Calculated properties

Crystal; Symmetry; System; Method; Remark; Result
gaseous (3-aminopropyl)triethoxysilane (APTES); -; C atom (bonded to 2 H, C and Si), isolated molecule; r²SCAN ΔSCF on r²SCAN+rVV10 geometries; -; "C 1s XPS binding energy on the vacuum scale with single-line experimental calibration 289.46 eV; C 1s binding energy shift relative to C bonded to 4 H in gas-phase CH₄ -1.38 eV; initial-state contribution to the C 1s core-level shift relative to C bonded to 4 H in gas-phase CH₄ -0.16 eV; final-state effect on the C 1s core-electron binding energy shift from C bonded to 4 H in gaseous CH₄ -1.22 eV"
4-formula-unit SrTiO₃ perovskite supercell with 1 La substituted for Sr and 1 Al for Ti; -; lowest arrangement found, (110) film at -2% biaxial strain, space group Pm, pseudocubic axes a ≤ b; DFT-LDA; "the same calculation in r2SCAN+rVV10 missed its lab check; for one orientation of the dopants; the cell is polar, so this may be a frozen ferroelectric's response; r2SCAN+rVV10 missed a lab check of how strain shifts anatase's soft mode; omits the quantum motion that keeps real SrTiO3 non-polar"; "frequency of the soft mode polarized along a 149 cm⁻¹; b-axis soft-mode frequency 149 cm⁻¹; frequency of the soft mode polarized along c 176 cm⁻¹; soft-mode dielectric strength normalised to the sum over all polar phonons (E ∥ a) 0.15; soft-mode fraction of the ionic dielectric constant along b 0.15; fraction of the c-axis ionic permittivity due to the soft mode 0.29"
Pb₂ZrTiO₆; R3m; Hf_{Pb}, Wyckoff 3a site, 9-fold coordinated by O, mean neighbour distance 2.77 Å; DD-RSH-CAM; a lower state may be missing; 300 K emission peak width (FWHM) for capture of a VBM hole by the +1 charge state 0.75 eV
gaseous MoMe5; -; name: pentamethylmolybdenum; r²SCAN-D4//ωB97X-D3(BJ); not checked against measurements; "ionisation energy (vertical) 6.94 eV; adiabatic ionisation potential (AIP) for forming the rearranged cation 6.54 eV; vertical electron affinity (VEA) 0.03 eV; EA (adiabatic) 0.97 eV; anion VDE 2.12 eV"
interstitial O in a stack of monoclinic HfO₂(010) between TiN(001) electrodes with 3.7 extra O per nm²; -; in monoclinic HfO₂, 10.4 Å from the outermost electrode plane at interface 1, 9.4×10¹³ cm⁻²; r2SCAN meta-GGA; "one site in one model; the defect moves or rebonds away from this site; a lone defect's would differ; only one void was searched; not checked against measurements"; defect formation energy at the electrode Fermi level, referenced to O₂ molecules -0.84 eV
a parallel bilayer of ZrS2 on GaSe in AbbA AbC stacking; -; sites lettered from the bottom, anions in capitals, strained to a common lattice; HSE06-D3(BJ) on r²SCAN+rVV10 geometries; not checked against measurements; potential step (top vacuum minus bottom vacuum) -92.8 mV
H⁻ formation from gas-phase Ge(O)H₂⁻ by neutral loss of Ge(O)H; -; -; ωB97M-V//ωB97X-D3(BJ); not checked against measurements; dissociation energy (T = 0 K) 3.19 eV
reduced-density amorphous InGaZnO₄ (ρ = 5.53 g cm⁻³); -; "O atom (bonded to 4 Zn; to 5 Zn without the defect; 3.47 Å from the defect) at an O vacancy (charge +2; the missing O was bonded to 1 In, 1 Ga and 1 Zn; nearest metals Ga at 1.8 Å, Zn at 1.8 Å, In at 2.2 Å, Zn at 2.8 Å and Zn at 3.3 Å)"; r2SCAN meta-GGA; "such values missed their lab check; a learned potential made the glass"; "electric quadrupole coupling constant C_Q of the O-17 nucleus 3.40 MHz; η (EFG) 0.36"
non-crystalline In–Ga–Zn oxide with [In]:[Ga]:[Zn] = 1:4:1; -; "Ga atom (bonded to 4 O; 3.96 Å from the defect) at an O vacancy (charge 0; the missing O was bonded to 3 Ga; nearest metals Ga at 1.6 Å, Ga at 1.7 Å, Ga at 2.4 Å, Ga at 2.8 Å and Ga at 3.2 Å)"; HSE06 on r²SCAN geometries; "such values missed their lab check; a learned potential made the glass"; ⁷¹Ga NMR quadrupolar coupling parameter C_Q 23.7 MHz
Si₂₇C₁₈O₄₅H₅₄ model of organosilicate glass (SiCOH) with a methyl-to-silicon ratio of 2:3; -; one HCl molecule, static, min.-energy site, 1 cell, d(center–nearest atom) = 2.92 Å in pristine glass, min. contact d(H···O) = 1.91 Å; r²SCAN+rVV10; the glass is a bond-switching model; "overall charge on the molecule by Bader partitioning -0.02 e; intramolecular bond length 1.301 angstrom; Δr_max of the host atoms 0.13 angstrom; deformation energy of the glass 0.03 eV"
adsorbate-free Rh(111); -; "surface Rh atom (bonded to 9 Rh, and to N of the adsorbate; 0.1 Å above the adsorbate-free surface's top heavy atom) beside intact adsorbed HNMe2, areal coverage of 1.01 per square nanometer"; RPBE ΔSCF on r²SCAN+rVV10 geometries; its lab check passed, but had no case like this; "binding energy of the Rh 3d5/2 photoemission line (zero at the Fermi level, calibrated using one measured line) 307.13 eV; Rh 3d5/2 CLS relative to the substrate component -0.09 eV"
bare Mo(110); -; reaction CF3COOH → C2OF3* + O* + H* (in which further bonds part too), 1.12 nm² cell, gas at 10 Pa; transition-state theory on optB88-vdW//r²SCAN+rVV10; "r2SCAN+rVV10 missed its lab check on sticking probabilities; other bonds change too"; "log10(net TOF / s⁻¹) at 150 °C, without competing reactions 4.4; log10(net TOF / s⁻¹) at 250 °C, without competing reactions 4.3; log10(net TOF / s⁻¹) at 350 °C, without competing reactions 4.3; log10(net TOF / s⁻¹) at 450 °C, without competing reactions 4.3"
the reaction cyclo[CH(O)CHCHCHCHCH]* + O* → cyclo[CCHCH(O)CHCHCH]* + OH* on Ru(0001); -; -; RPBE//rev-vdW-DF2; not checked against measurements; reaction energy with each species adsorbed separately 1.06 eV
aqueous conversion of [Zr(C2O4)(OH)2(H2O)3] (capped trigonal prismatic, singlet, ligand bound by 2 carboxyl O) to [Zr(C2O4)(OH)2(H2O)4] (dodecahedral, singlet, ligand bound by 2 carboxyl O); -; "balanced by liquid water; ligand, in any protonation state: oxalate"; ωB97M-V/SMD//B3LYP-D4 with 12 explicit outer waters and a learned potential's vibrations; "not checked against measurements; unsure by about 10 kJ/mol"; standard Gibbs free energy change at 25 °C 20.0 kJ mol⁻¹
β-Si₃N₄(0001) (6.0 NH₂/nm², 6.0 NH/nm²); -; "N atom (in F5H5HfN3W; bonded to 2 H and Hf) of the adsorbed product of the step Hf-N-H* + WF6 → Hf-N-WF5* + HF (earlier: HfCl4 binds at N-H and loses Cl as HCl, then NH3 replaces the grafted group's Cl with NH2, releasing HCl (three times)), areal coverage of 0.67 per square nanometer"; r²SCAN on r²SCAN+rVV10 geometries; the product may have lower forms; "Bader atomic charge q(N) in the electronic ground state -1.37 e; final-state Bader charge of N, including the core-hole charge -1.26 e; adsorbate's uptake of Bader electrons in response to core ionisation (overstates the charge transfer) 0.19"
GeO₂-on-germanium system with (111) substrate orientation; -; "Ge atom (bonded to 4 O at 1.73 to 1.75 Å; 3.7 Å into the amorphous GeO2 from the interface) in a stack"; HSE06 ΔSCF; "atoms' shifts narrowly missed their lab check; one small model of the interface; includes this model's interface dipole"; Ge 2p binding energy shift relative to the average inside the Ge layer 2.18 eV
Al3Y; P63/mmc; Al-Y divacancy; r2SCAN meta-GGA; this method missed its lab check on diffusion in compounds; effective formation energy at 300 °C and exact stoichiometry 3.28 eV
short-circuited RuO₂(101)/AlN(0001)/RuO₂(101) capacitor with a wurtzite film and O-terminated electrodes; -; film thickness 8 cation planes, misfit strain taken up by rutile RuO₂, no domain walls; spin-polarized r²SCAN+rVV10 on geometries relaxed without spin; "the same calculation in r2SCAN+rVV10 missed its lab check; an electrode reconstructed; an interface reacted; includes any change in the interface's bonding"; change in electron barrier height on polarisation reversal (pointing away from the electrode minus towards it) 1.35 eV
diamond-cubic Ge; -; Fᵢ-P_{Ge} associate, experimental lattice constants, q = 0, C_3v point group; r2SCAN meta-GGA; the cell may be too small; "shortest defect bond length d_F-Ge from a single-k-point calculation in the 64-site supercell 2.050 angstrom; average distance between the defect P and its 3 neighbouring Ge atoms in a supercell of 64 lattice sites sampled at a single k-point 2.408 angstrom; total spin magnetic moment 0 Bohr magnetons"
w-GaN with 12.5% Si and 4.17% compensating vacancies on the cation sublattice; -; zero stress, one Ga₄₀Si₆N₄₈ special quasirandom structure (SQS), single-domain; r2SCAN meta-GGA; the same calculation in r2SCAN+rVV10 missed its lab check; "piezo coefficient d33 2.6 pm/V; piezo coefficient d31 -1.3 pm/V; piezo coefficient d15 -2.9 pm/V; thin-film piezoelectric coefficient d33,f along c, substrate-clamped 1.99 pm/V"
bare (010) surface of β-Ga₂O₃; -; reaction Ga* + 3 HCl(g) + PMe3(g) → Ga vacancy holding 3 H + GaCl3(PMe3)(g) at a top Ga atom (originally bonded to 3 O), surface area of 1.37 nm² per cell; RPBE//r²SCAN+rVV10; "not checked against measurements; the surface is metastable, as it has a lower form"; overall ΔE per removed atom -5.10 eV
gas-phase dissociative ionization e⁻ + OsMe2 → OsMe⁺ + CH3 + 2 e⁻; -; -; CCSD(T)//ωB97X-D3(BJ); not checked against measurements; thermochemical threshold at 0 K 10.45 eV
aqueous cleavage of the Si-O bond of Si(OCH3)2(CH=CH2)-OCH3 by OH⁻; -; 3 added explicit waters, c(etchant) = 1 mol/L, along the associative path; ωB97M-V/C-PCM//B3LYP-D4; "this method missed its lab check; the change with temperature is unreliable"; base-10 logarithm of the per-bond Eyring rate in s⁻¹ at 80 °C and an etchant concentration of 1 mol L⁻¹ 0.2
Hf₂Si; I4/mcm; Si excess of 0.2 at.%; RPBE + transition-state theory with r²SCAN vibrations; "the same calculation in r2SCAN missed its lab check on diffusion in compounds; a lower path may exist"; "activation energy for net-transport (non-tracer) diffusion of whole formula units along the c axis at 300 °C 3.88 eV; common logarithm of the c-axis net-transport diffusivity (not the tracer value) of whole formula units in cm²/s at 100 °C -56.4; common logarithm of the c-axis net-transport diffusivity (not the tracer value) of whole formula units in cm²/s at 300 °C -38.1; common logarithm of the c-axis net-transport diffusivity (not the tracer value) of whole formula units in cm²/s at 400 °C -33.0"